[r²SCAN] tau4-FeAl3Si2 (space group No. 60), Zn_Fe center, Zn doping level: 25%: density of states N(E) averaged over approximately E_F ± 0.4 eV = 0.272 states/eV per atom
[rMS-RPBEl] BaPd4BiP2 (space group No. 123): density of states N(E) averaged over approximately E_F ± 0.4 eV = 0.610 states/eV per atom
[LDA] Hf3Ir2CuAl3 (space group No. 189), (10-10) surface plane, d_slab = 6.2 Å (remark: doubtful: it includes the strain energy of another functional's geometry): surface energy per unit area = 2.7 J/m²
[rev-vdW-DF2] Hf6GeAs2 (space group No. 157), Nb_Hf center (12-fold site), 1 in every 18 substituted (remark: doubtful: it includes the strain energy of another functional's geometry): ΔE_sub = 0.5 eV
[r2SCAN+rVV10] FePt3 (space group P4/mmm), Hf substituting for Fe, 1 in 8: density of states N(E) averaged over approximately E_F ± 0.4 eV = 0.667 states/eV per atom, spin polarization near the Fermi level = -2.10 %, cell spin magnetic moment = 5.248 Bohr magnetons, largest single-site spin moment (m_max) = 3.633 Bohr magnetons
[LDA] HgP2 (space group No. 96), (001) surface plane, d_slab = 14.7 Å (remark: doubtful: it includes the strain energy of another functional's geometry): surface energy per unit area = 0.6 J/m²
[r²SCAN] BaAg2SiSe2Te2 (space group No. 42), Br_Se center, 1 in every 8 substituted: calculated largest eigenvalue gap in the neighborhood of the Fermi level = 0.474 eV, calculated occupied-unoccupied gap = 0.000 eV
[r²SCAN] InAl6P4As3 (space group No. 160), H_i× center, vs. pure elements, 42 atoms/cell: ΔE_f = 2.0 eV